First-principles data

When 1-methoxy-2-methyl-2-propanol adsorbed on hydroxylated α-Al2O3(0001), with 15.3 bridging OH per nm² (adsorbed without dissociation, 0.73/nm²) is calculated with r2SCAN+rVV10 (remark: not checked against measurements), the adsorption energy (negative if bound) is -1.04 eV.
We ran r2SCAN on r2SCAN+rVV10 geometries on indium substituting for aluminum at the 180-degree domain wall on (10-10) in wurtzite AlN (zigzag-type IDB*, defect charge state 0, defect coverage of one per 185 Å² of wall, planar wall displacement) (remark: not checked against measurements) and found that its domain-wall step barrier through the defect, easier direction is 6.132 eV, its activation energy of the single wall step that crosses the defect, taken in the harder direction is 6.213 eV, its maximum cumulative energy rise as the domain wall passes the defect, easier direction is 6.295 eV, its overall energy barrier for the domain wall to pass the defect, harder direction is 6.306 eV and its DW migration barrier, defect-free, same wall area is 6.017 eV.
We ran DFT-LDA on wurtzite Al0.67Sc0.33N with 8.33% B on the cation sublattice ((0001) film, -2% biaxial strain, Al28Sc16B4N48 SQS cell, homogeneous polarization switching via the h-BN-like structure) (remark: not checked against measurements) and found that its ferroelectric switching barrier is 247.4 meV per formula unit and its ΔE between final and initial polarization states, E_final − E_initial, with dopants kept on their original sites is 14.8 meV per formula unit.
When dichlorobis(cyclopentadienyl)hafnium adsorbed on a full inhibitor layer of bis(dimethylamino)dimethylsilane (bound by SiMe2(NMe2)2 → SiC6H17N2* + ½ H2; 1.9 per nm²) on Ru(0001) (clean surface) (in-plane cell area 1.57 nm²) is calculated with transition-state theory on r2SCAN+rVV10 (remark: not checked against measurements; with estimated vibrations), the Arrhenius activation energy of molecular desorption at 250 °C is 0.54 eV, the log10 of the pre-exponential factor for molecular desorption in s⁻¹ at 250 °C is 17.6, the log10 of the molecular desorption rate constant in s⁻¹ at 150 °C is 11.2 and the log10 of the molecular desorption rate constant in s⁻¹ at 250 °C is 12.4.
When one added water molecule (whole or as two hydroxyls) in amorphous In-Ga oxide (In:Ga = 1:1) (at a site beside a void where it rests at charge 0 as two hydroxyls, with O bonded to In at 2.12 Å, In at 2.17 Å, and O bonded to Ga at 1.99 Å, Ga at 2.09 Å, In at 2.27 Å) is calculated with DD-PBE0 (remark: a learned potential made the glass; not checked against measurements, and a related check on crystals missed; one site in one model; includes a lasting rearrangement of the glass), the dissociation energy ΔE_diss (intact molecule → two hydroxyls) is -0.06 eV.
When a Ga atom (bonded to 4 O; 3.18 Å from the defect) at interstitial H (charge +1; as a hydroxyl; nearest metals Zn at 2.5 Å, In at 2.6 Å, In at 2.7 Å, In at 3.1 Å and Ga at 3.2 Å) in amorphous In-Ga-Zn oxide (In:Ga:Zn = 5:1:6) is calculated with HSE06 on r2SCAN geometries (remark: such values missed their lab check; a learned potential made the glass), the ⁷¹Ga quadrupolar coupling constant C_Q is 15.9 MHz.
We ran r2SCAN meta-GGA on Co_i diffusion in A-lanthanum sesquioxide (path: the lowest for long-range travel within one plane, charge 0) (remark: not checked against measurements) and found that its activation energy for migration is 0.61 eV.
When a free-standing (101) film of 12 cation layers cut from polar orthorhombic (Pca21) ZrO2 (polar axis c, with 1 × (OH⁻ added on the positive face and H⁺ added on the negative face) per 37 Å² cell) is calculated with r2SCAN+rVV10 (remark: not checked against measurements), the ⟨d_bond⟩ in cation layer 1 from the P+ face is 2.085 Å, the ⟨d_bond⟩ in cation layer 2 from the P+ face is 2.175 Å, the ⟨d_bond⟩ in cation layer 3 from the P+ face is 2.160 Å, the ⟨d_bond⟩ in cation layer 4 from the P+ face is 2.150 Å, the ⟨d_bond⟩ in cation layer 5 from the P+ face is 2.149 Å and the ⟨d_bond⟩ in cation layer 6 from the P+ face is 2.148 Å.